DFT results

surface reaction Si(CH3)2(OC(CH3)(CHC(CH3)(O)))(ads) → Si(CH3)(OC(CH3)(CHC(CH3)(O)))(ads) + CH3(ads) on Ni(111) | rev-vdW-DF2 (remark: this method missed its lab check) | transition-state energy relative to the adsorbed reactant: 0.42 eV
reaction HN(CH3)2* → N(CH3)2* + H* on Si-terminated tetragonal MoSi2(112) precovered with 2.4 N(CH3)2 per nm², in-plane cell area 1.24 nm² | r2SCAN+rVV10//rev-vdW-DF2 (remark: the same calculation in rev-vdW-DF2 missed its lab check on clean surfaces' barriers) | transition-state energy relative to the adsorbed reactant: 1.19 eV | reverse barrier height, Eb,rev, from products at infinite separation on the surface: 1.28 eV | difference in gas-referenced transition-state energy between the covered and clean surfaces (covered − clean): 0.20 eV
fragmentation Ta(NH3)Br2(a) → TaBr2(a) + NH3(a) on (10-11)-oriented ε-TaN with nitrogen termination | r2SCAN+rVV10//rev-vdW-DF2 (remark: the same calculation in rev-vdW-DF2 missed its lab check) | transition-state energy relative to the adsorbed reactant: 0.56 eV
the reaction CH2OH* → CH2* + OH* on Si-terminated CoSi2(111) | optB88-vdW//rev-vdW-DF2 (remark: the same calculation in rev-vdW-DF2 missed its lab check) | transition-state energy relative to the adsorbed reactant: 0.36 eV
dissociation of adsorbed COOH into adsorbed COH and O on Ir(211) | rev-vdW-DF2 (remark: this method missed its lab check) | transition-state energy relative to the adsorbed reactant: 1.47 eV
dissociation of adsorbed OOH into adsorbed OH and O on W(110) | r2SCAN+rVV10//rev-vdW-DF2 (remark: the same calculation in rev-vdW-DF2 missed its lab check; the saddle is mainly another motion than the bond's breaking) | transition-state energy relative to the adsorbed reactant: 0.00 eV
the reaction SiI2CH3* → SiICH3* + I* on Si-terminated C54-TiSi2(111) | rev-vdW-DF2 (remark: this method missed its lab check) | transition-state energy relative to the adsorbed reactant: 0.11 eV
dissociation of adsorbed HCN into adsorbed CH and N on Cu(111) | r2SCAN+rVV10//rev-vdW-DF2 (remark: the same calculation in rev-vdW-DF2 missed its lab check) | transition-state energy relative to the adsorbed reactant: 2.15 eV | ETS relative to the gas-phase reactant: 1.62 eV
elementary step SiHCl3* + * → SiCl3* + H* on tetragonal WSi2(112) with Si termination | RPBE//rev-vdW-DF2 (remark: the reactant is unbound in this method, so this means little) | transition-state energy relative to the adsorbed reactant: 0.64 eV
the reaction SiH* → H* + Si* on Si-terminated ZrSi2(021) (axes c < a < b) | r2SCAN+rVV10//rev-vdW-DF2 (remark: the same calculation in rev-vdW-DF2 missed its lab check) | transition-state energy relative to the adsorbed reactant: 0.64 eV
the reaction HCl* → Cl* + H* on Ni/Si-terminated NiSi(111) | r2SCAN+rVV10//rev-vdW-DF2 (remark: the same calculation in rev-vdW-DF2 missed its lab check) | transition-state energy relative to the adsorbed reactant: 0.01 eV | ETS relative to the gas-phase reactant: -0.28 eV
reaction P2* → 2 P* on Al-terminated Al3Ti(110) | rev-vdW-DF2 (remark: this method missed its lab check) | transition-state energy relative to the adsorbed reactant: 0.39 eV
bond scission of adsorbed Ru(CO)5 that gives Ru(CO)4* and CO* on the Al-terminated (100) surface of RuAl | RPBE//rev-vdW-DF2 (remark: the top lies below the separated reactants or products) | transition-state energy relative to the adsorbed reactant: -0.24 eV | ETS relative to the gas-phase reactant: -0.65 eV
dissociation of adsorbed NH2N into adsorbed NHN and H on Mo(321) | RPBE//rev-vdW-DF2 | transition-state energy relative to the adsorbed reactant: 1.25 eV
acac ligand loss from Al(acac)I* to form AlI* + acac* on the Al/Rh-terminated (110) surface of RhAl, acac: acetylacetonate | RPBE//rev-vdW-DF2 (remark: a pose with a barely broken bond is lower) | transition-state energy relative to the adsorbed reactant: 1.81 eV
dissociation of adsorbed CH3CH2C(O)CHCHCHC into adsorbed CH3CH2C(O)CHCCHC and H on Ru(0001) | optB88-vdW//rev-vdW-DF2 (remark: the same calculation in rev-vdW-DF2 missed its lab check) | transition-state energy relative to the adsorbed reactant: 0.37 eV
dissociation of adsorbed CH3CH2CH2CH2 into adsorbed CH3CH2CHCH2 and H on Rh(111) | r2SCAN+rVV10//rev-vdW-DF2 (remark: the same calculation in rev-vdW-DF2 missed its lab check; the slab's lower magnetic state isn't used) | transition-state energy relative to the adsorbed reactant: 0.26 eV
reaction Al(CH3CH(CH2)CH3)2(iPr-amd)* → Al(CH3CH(CH2)CH3)(iPr-amd)* + CH3CH(CH2)CH3* on Al/Ni-terminated NiAl(110), iPr-amd: N,N'-diisopropylacetamidinate | RPBE//rev-vdW-DF2 (remark: the reactant is unbound in this method, so this means little) | transition-state energy relative to the adsorbed reactant: 1.41 eV
the reaction MoO2(NH3)Br2* → MoO2(NH2)Br2* + H* on Mo/N-terminated β-Mo2N(001) | RPBE//rev-vdW-DF2 (remark: a much lower path may exist) | transition-state energy relative to the adsorbed reactant: 1.96 eV
dissociation of adsorbed NH2 into adsorbed NH and adsorbed H on the Ru/Si-terminated (110) surface of CsCl-type RuSi | optB88-vdW//rev-vdW-DF2 (remark: the same calculation in rev-vdW-DF2 missed its lab check) | transition-state energy relative to the adsorbed reactant: 1.09 eV
the reaction SiH3I* → SiH2I* + H* on Si-terminated NbSi2(10-12) | RPBE//rev-vdW-DF2 (remark: it probably has a faster way to split; the saddle is mainly another motion than the bond's breaking; the reactant is unbound in this method, so this means little) | transition-state energy relative to the adsorbed reactant: 0.19 eV
surface reaction Al(CH3)I2_ads → Al(CH3)I_ads + I_ads on Al3Sc(111), Al/Sc termination | optB88-vdW//rev-vdW-DF2 (remark: the same calculation in rev-vdW-DF2 missed its lab check) | transition-state energy relative to the adsorbed reactant: 0.05 eV | ETS relative to the gas-phase reactant: -2.18 eV
scission of Al(CH3)3I* into Al(CH3)3* and I* on γ-TiAl(110) terminated by Al | optB88-vdW//rev-vdW-DF2 (remark: the same calculation in rev-vdW-DF2 missed its lab check; only an estimate, as no saddle converged) | transition-state energy relative to the adsorbed reactant: 0.26 eV
H2* cracking to 2 atomic H* on a TiN(100) slab with an N/Ti mixed termination | optB88-vdW//rev-vdW-DF2 (remark: the same calculation in rev-vdW-DF2 missed its lab check) | transition-state energy relative to the adsorbed reactant: 0.94 eV | ETS relative to the gas-phase reactant: 0.81 eV
the reaction C6H6* → cyclo[CCHCHCHCHCH]* + H* on Si-terminated Mo3Si(110) | RPBE//rev-vdW-DF2 (remark: the reactant is unbound in this method, so this means little) | transition-state energy relative to the adsorbed reactant: 1.06 eV
elementary step BN* → B* + N* on the Ni-terminated (100) surface of δ-phase Ni2Si in the b < a < c axis setting | optB88-vdW//rev-vdW-DF2 (remark: the same calculation in rev-vdW-DF2 missed its lab check; the saddle has no imaginary mode on a rigid slab; the surface itself rearranges) | transition-state energy relative to the adsorbed reactant: 1.78 eV
conversion of surface-bound SiCl3N(C(CH3)(NCH(CH3)2))(CH(CH3)2) to surface-bound SiCl2N(C(CH3)(NCH(CH3)2))(CH(CH3)2) plus one chlorine adatom on the cobalt/silicon-terminated (100) face of CoSi | optB88-vdW//rev-vdW-DF2 (remark: the same calculation in rev-vdW-DF2 missed its lab check; a lower, chelated state may have been missed) | transition-state energy relative to the adsorbed reactant: 0.52 eV
dissociation of adsorbed CH3OH into adsorbed CH3O and H on Co(0001) | optB88-vdW//rev-vdW-DF2 (remark: the same calculation in rev-vdW-DF2 missed its lab check) | transition-state energy relative to the adsorbed reactant: 0.85 eV | ETS relative to the gas-phase reactant: 0.23 eV
BN* + * → B* + N* on Al-terminated Al3Ta(110), with * a surface site | rev-vdW-DF2 (remark: this method missed its lab check) | transition-state energy relative to the adsorbed reactant: 1.93 eV
Co(CH2CHCH2)(CO)3* → Co(CO)3* + CH2CHCH2* on Al/Co-terminated CoAl(110) | rev-vdW-DF2 (remark: this method missed its lab check; the program warned about an electronic state) | transition-state energy relative to the adsorbed reactant: 0.51 eV | ETS relative to the gas-phase reactant: -0.10 eV
CH3C(CH3)NCCH2(ads) → CH3C(CH2)NCCH2(ads) + H(ads) on Si-terminated NiSi2(111) | optB88-vdW//rev-vdW-DF2 (remark: the same calculation in rev-vdW-DF2 missed its lab check) | transition-state energy relative to the adsorbed reactant: 0.78 eV
bond scission of adsorbed SiI3OCH3 that gives CH3O* and SiI3* on the Si-terminated (10-12) surface of TaSi2 | RPBE//rev-vdW-DF2 (remark: the path may rise further; only an estimate, as no saddle converged; further bonds break past the saddle; the reactant is unbound in this method, so this means little) | transition-state energy relative to the adsorbed reactant: 0.53 eV